Computed values

## Si (Fd-3m), in biaxial tension in (111), equal strains in the plane, free along its normal
DFT-r2SCAN results
mean in-plane Cauchy stress at a biaxial strain of 24%: 18.1 GPa

## WSi2 (I4/mmm), C11b structure, in biaxial tension in (001), equal strains in the plane, free along its normal
RPBE results
mean in-plane Cauchy stress at a biaxial strain of 0.8%: 3.79 GPa
mean in-plane Cauchy stress at a biaxial strain of 2%: 9.02 GPa
mean in-plane Cauchy stress at a biaxial strain of 4%: 16.5 GPa
mean in-plane Cauchy stress at a biaxial strain of 6%: 22.5 GPa
mean in-plane Cauchy stress at a biaxial strain of 8%: 27.2 GPa
mean in-plane Cauchy stress at a biaxial strain of 10%: 30.7 GPa

## AlN (P63mc), wurtzite structure, in biaxial tension in (11-20), equal strains in the plane, free along its normal
RPBE results
mean in-plane Cauchy stress at a biaxial strain of 12%: 33.6 GPa
mean in-plane Cauchy stress at a biaxial strain of 14%: 35.5 GPa
mean in-plane Cauchy stress at a biaxial strain of 16%: 35.9 GPa
mean in-plane Cauchy stress at a biaxial strain of 17%: 35.9 GPa
mean in-plane Cauchy stress at a biaxial strain of 18%: 16.5 GPa

## W (Im-3m), in biaxial tension in (111), equal strains in the plane, free along its normal
DFT-r2SCAN results
remark: past the first instability in r2SCAN
mean in-plane Cauchy stress at a biaxial strain of 12%: 46.6 GPa
mean in-plane Cauchy stress at a biaxial strain of 14%: 49.7 GPa
mean in-plane Cauchy stress at a biaxial strain of 16%: 51.7 GPa
mean in-plane Cauchy stress at a biaxial strain of 18%: 52.7 GPa
mean in-plane Cauchy stress at a biaxial strain of 20%: 52.8 GPa
mean in-plane Cauchy stress at a biaxial strain of 22%: 52.2 GPa

## Si3N4 (P63/m), β-Si3N4-type structure, in biaxial tension in (10-10), equal strains in the plane, free along its normal
DFT-PBEsol results
mean in-plane Cauchy stress at a biaxial strain of 0.8%: 3.68 GPa
mean in-plane Cauchy stress at a biaxial strain of 2%: 8.91 GPa
mean in-plane Cauchy stress at a biaxial strain of 4%: 16.8 GPa
mean in-plane Cauchy stress at a biaxial strain of 6%: 23.8 GPa
mean in-plane Cauchy stress at a biaxial strain of 8%: 29.8 GPa
mean in-plane Cauchy stress at a biaxial strain of 10%: 34.8 GPa

## Rh (Fm-3m), in biaxial tension in (111), equal strains in the plane, free along its normal
RPBE results
remark: past the first instability in r2SCAN
mean in-plane Cauchy stress at a biaxial strain of 10%: 27.5 GPa
mean in-plane Cauchy stress at a biaxial strain of 12%: 28.8 GPa
mean in-plane Cauchy stress at a biaxial strain of 14%: 29.1 GPa
mean in-plane Cauchy stress at a biaxial strain of 16%: 28.5 GPa

## Ge (Fd-3m), in biaxial tension in (110), equal strains in the plane, free along its normal
DFT-PBEsol results
mean in-plane Cauchy stress at a biaxial strain of 0.8%: 1.21 GPa
mean in-plane Cauchy stress at a biaxial strain of 2%: 2.88 GPa
mean in-plane Cauchy stress at a biaxial strain of 4%: 5.31 GPa
mean in-plane Cauchy stress at a biaxial strain of 6%: 7.26 GPa
mean in-plane Cauchy stress at a biaxial strain of 8%: 8.75 GPa
mean in-plane Cauchy stress at a biaxial strain of 10%: 9.93 GPa

## Al2O3 (R-3c), corundum-type structure, in biaxial tension in (10-10), equal strains in the plane, free along its normal
DFT-r2SCAN results
remark: past the first instability in r2SCAN
mean in-plane Cauchy stress at a biaxial strain of 12%: 5.62 GPa

## MoSi2 (I4/mmm), C11b structure, in biaxial tension in (100), equal strains in the plane, free along its normal
DFT-PBEsol results
mean in-plane Cauchy stress at a biaxial strain of 0.8%: 3.95 GPa
mean in-plane Cauchy stress at a biaxial strain of 2%: 9.33 GPa
mean in-plane Cauchy stress at a biaxial strain of 4%: 17.0 GPa
mean in-plane Cauchy stress at a biaxial strain of 6%: 22.8 GPa
mean in-plane Cauchy stress at a biaxial strain of 8%: 26.9 GPa

## CoSi2 (Fm-3m), fluorite-type structure, in biaxial tension in (111), equal strains in the plane, free along its normal
RPBE results
remark: past the first instability in r2SCAN
mean in-plane Cauchy stress at a biaxial strain of 18%: 27.8 GPa
mean in-plane Cauchy stress at a biaxial strain of 20%: 27.9 GPa
mean in-plane Cauchy stress at a biaxial strain of 22%: 27.6 GPa
mean in-plane Cauchy stress at a biaxial strain of 24%: 27.1 GPa

## Mo (Im-3m), in biaxial tension in (110), equal strains in the plane, free along its normal
DFT-PBEsol results
mean in-plane Cauchy stress at a biaxial strain of 0.8%: 3.57 GPa
mean in-plane Cauchy stress at a biaxial strain of 2%: 8.26 GPa
mean in-plane Cauchy stress at a biaxial strain of 4%: 14.8 GPa
mean in-plane Cauchy stress at a biaxial strain of 6%: 19.7 GPa
mean in-plane Cauchy stress at a biaxial strain of 8%: 22.9 GPa
mean in-plane Cauchy stress at a biaxial strain of 9%: 23.7 GPa

## Ta (Im-3m), in biaxial tension in (110), equal strains in the plane, free along its normal
RPBE results
mean in-plane Cauchy stress at a biaxial strain of 0.8%: 2.06 GPa
mean in-plane Cauchy stress at a biaxial strain of 2%: 4.85 GPa
mean in-plane Cauchy stress at a biaxial strain of 4%: 8.03 GPa
mean in-plane Cauchy stress at a biaxial strain of 6%: 10.2 GPa

## SiO2 (P3121), α-quartz structure, in biaxial tension in (10-10), equal strains in the plane, free along its normal
RPBE results
remark: past the peak, where the crystal may have given way
mean in-plane Cauchy stress at a biaxial strain of 19%: 13.4 GPa

## GaAs (F-43m), in biaxial tension in (100), equal strains in the plane, free along its normal
DFT-r2SCAN results
mean in-plane Cauchy stress at a biaxial strain of 0.8%: 0.96 GPa
mean in-plane Cauchy stress at a biaxial strain of 2%: 2.30 GPa
mean in-plane Cauchy stress at a biaxial strain of 4%: 4.29 GPa
mean in-plane Cauchy stress at a biaxial strain of 6%: 5.98 GPa
mean in-plane Cauchy stress at a biaxial strain of 8%: 7.40 GPa
mean in-plane Cauchy stress at a biaxial strain of 10%: 8.60 GPa

## Al (Fm-3m), in biaxial tension in (111), equal strains in the plane, free along its normal
DFT-r2SCAN results
mean in-plane Cauchy stress at a biaxial strain of 0.8%: 1.29 GPa
mean in-plane Cauchy stress at a biaxial strain of 2%: 2.94 GPa
mean in-plane Cauchy stress at a biaxial strain of 4%: 5.09 GPa
mean in-plane Cauchy stress at a biaxial strain of 6%: 6.71 GPa
mean in-plane Cauchy stress at a biaxial strain of 8%: 7.72 GPa
mean in-plane Cauchy stress at a biaxial strain of 10%: 8.29 GPa

## TiN (Fm-3m), in biaxial tension in (111), equal strains in the plane, free along its normal
RPBE results
remark: past the first instability in r2SCAN
mean in-plane Cauchy stress at a biaxial strain of 10%: 38.4 GPa
mean in-plane Cauchy stress at a biaxial strain of 12%: 42.8 GPa
mean in-plane Cauchy stress at a biaxial strain of 14%: 46.3 GPa
mean in-plane Cauchy stress at a biaxial strain of 16%: 48.8 GPa
mean in-plane Cauchy stress at a biaxial strain of 18%: 49.9 GPa
mean in-plane Cauchy stress at a biaxial strain of 19%: 49.6 GPa

## Ga2O3 (C2/m), β-gallia-type structure, axes b < c < a, β = 104°, in biaxial tension in (010), equal strains in the plane, free along its normal
DFT-r2SCAN results
remark: past the first instability in r2SCAN
mean in-plane Cauchy stress at a biaxial strain of 14%: 22.9 GPa
mean in-plane Cauchy stress at a biaxial strain of 16%: 23.3 GPa

## TaN (P-6m2), WC-type structure, in biaxial tension in (11-20), equal strains in the plane, free along its normal
RPBE results
mean in-plane Cauchy stress at a biaxial strain of 12%: 46.5 GPa
mean in-plane Cauchy stress at a biaxial strain of 13%: 46.4 GPa
mean in-plane Cauchy stress at a biaxial strain of 14%: 44.4 GPa

## Ru (P63/mmc), in biaxial tension in (10-10), equal strains in the plane, free along its normal
DFT-PBEsol results
remark: past the first instability in r2SCAN
mean in-plane Cauchy stress at a biaxial strain of 6%: 32.5 GPa
mean in-plane Cauchy stress at a biaxial strain of 8%: 38.8 GPa
mean in-plane Cauchy stress at a biaxial strain of 10%: 43.2 GPa
mean in-plane Cauchy stress at a biaxial strain of 12%: 45.9 GPa
mean in-plane Cauchy stress at a biaxial strain of 13.1%: 46.3 GPa
mean in-plane Cauchy stress at a biaxial strain of 14%: 46.2 GPa

## InP (F-43m), in biaxial tension in (100), equal strains in the plane, free along its normal
RPBE results
mean in-plane Cauchy stress at a biaxial strain of 12%: 6.84 GPa
mean in-plane Cauchy stress at a biaxial strain of 14%: 7.57 GPa
mean in-plane Cauchy stress at a biaxial strain of 16%: 8.25 GPa
mean in-plane Cauchy stress at a biaxial strain of 18%: 8.87 GPa
mean in-plane Cauchy stress at a biaxial strain of 20%: 9.33 GPa
mean in-plane Cauchy stress at a biaxial strain of 22%: 9.67 GPa

## NiAl (Pm-3m), in biaxial tension in (110), equal strains in the plane, free along its normal
RPBE results
mean in-plane Cauchy stress at a biaxial strain of 0.8%: 2.28 GPa
mean in-plane Cauchy stress at a biaxial strain of 2%: 5.37 GPa
mean in-plane Cauchy stress at a biaxial strain of 4%: 9.58 GPa
mean in-plane Cauchy stress at a biaxial strain of 6%: 12.8 GPa
mean in-plane Cauchy stress at a biaxial strain of 8%: 15.0 GPa
mean in-plane Cauchy stress at a biaxial strain of 10%: 16.4 GPa